Calculated properties

compound & symmetry & functional & magnetic moment per atom [μB/atom] \\
\hline
Ba6Au2AsI3 & C2/m & r2SCAN+rVV10 & 0.00 \\
Sr2CrMoO6 & C2/m & r2SCAN+U & 0.00 \\
MnCrB & C2/m, No. 12 & r2SCAN & 0.00 \\
RhRu$_5$V$_2$ & I4/mmm, No. 139 & r2SCAN & 0.00 \\
MnF3 & P-1 & r2SCAN+U & 1.00 \\
Al$_5$Co$_6$Ta & Cmmm, No. 65 & r2SCAN & 0.00 \\
Al$_4$Ir$_2$Co & R$\bar{3}$m, No. 166 & r2SCAN & 0.14 \\
Sr2BiNiO6 & P21/c & r2SCAN+U & 0.10 \\
Co7O2(AsO6)(AsO4) & Imma & r2SCAN+U & 0.00 \\
CrInSe$_3$ & Pnma, No. 62 & r2SCAN+rVV10 & 0.00 \\
ordered Rb$_{0.5}$Li$_{0.5}$CeS$_2$ & Cmcm, No. 63 & r2SCAN+rVV10 & 0.00 \\
KSbO3-type Ir$_3$La$_3$O$_{11}$ & - & r2SCAN & 0.03 \\
PaLi$_4$O$_5$ & I4/m, No. 87 & r2SCAN & 0.10 \\
Mo5Cr3 & Cmmm & r2SCAN & 0.10 \\
Sr3Co2O5Cl2 & Imm2 & r2SCAN+U & 0.00 \\
antifluorite CoLi$_6$O$_4$ & - & r2SCAN+U & 0.00 \\